rev-vdW-DF2 predicts that yttrium(III) selenide (Pnma) ((001) plane strained biaxially by -1%) has a longest Y bond length in the first coordination shell of 2.958 Å and a relative change in the (001) interplanar spacing of 1.071 %.

GGA-PBE predicts that Si$_{4}$TaTi$_{3}$ (Pmmm) (at p = 4.5 GPa) has an average volume per atom of 14 Å³ per atom.

r²SCAN gives MgO$_{2}$Zn (P3m1) a bulk modulus B$_{0}$ of 137 GPa.

rev-vdW-DF2 gives Al3B5N8 (Pmm2) a cell length a of 2.706 Å, a lattice constant b of 6.296 Å, a lattice parameter c of 9.707 Å, a calculated density of 2.481 g cm⁻³, a ⟨d$_{NN}$⟩ of 1.527 Å and a shortest Al–neighbor distance in the first coordination shell of 1.696 Å.

GGA-PBE gives CoFe$_{3}$Li$_{4}$O$_{8}$ (R-3m) (uniaxially strained by +1% along [0001]) a net magnetization of 0.8 μB/atom.

GGA-PBE gives Al$_{3}$GaO$_{6}$ (Cm) ((100) plane strained biaxially by +2%) a CBM effective mass of 0.34 m0.

LDA predicts that RbAgI2 (P-3m1) has a calculated direct band gap of 1.937 eV.

GGA-PBE predicts that Al$_{2}$CGeMg (P3m1) has an average DOS within approximately ±0.2 eV of the Fermi level of 0.206 states/eV per atom.

GGA-PBE predicts that SnSb7 (R3m) (+1% uniaxial strain along [11-20]) has an average volume per atom of 32 Å³ per atom.

GGA-PBEsol predicts that NbSi$_{4}$Ti (Amm2) (uniaxially strained by -1.5% along [001]) has an average volume per atom of 14 Å³ per atom.

LDA predicts that BaO$_{8}$SrW$_{2}$ (I-4) (remark: doubtful) has a CBM effective mass of 1.88 m0.

GGA-PBEsol predicts that Hf2SiN4 (Pm) (remark: doubtful) has a hole effective mass m$_{h}$* harmonically averaged over directions of 1.915 m0.

TPSS gives Si$_{4}$TiZr (Pmmn) ((010) plane strained biaxially by +2%) an average DOS within approximately ±0.4 eV of the Fermi level of 0.288 states/eV per atom.

HSE03 gives a sheet of Bi2Te3 a calculated direct band gap of 1.681 eV.

GGA-PBEsol gives a nanosheet of arsenic selenide (biaxial strain ε$_{∥}$ = +0.8%) a calculated bandgap energy of 1.4 eV.

GGA-PBEsol predicts that C$_{4}$CdN$_{4}$S$_{4}$Zn (I-4) has an average volume per atom of 20 Å³ per atom.